Computed values

crystal & space group & case & method & average nearest-neighbour interatomic distance [Å] & slab thickness between the outermost nuclei [Å] & smallest interatomic separation [Å] \\
\hline
CoAg & R-3m & (11-20) surface, 9.3 Å film & PBEsol & 2.487 & 8.304 & 2.263 \\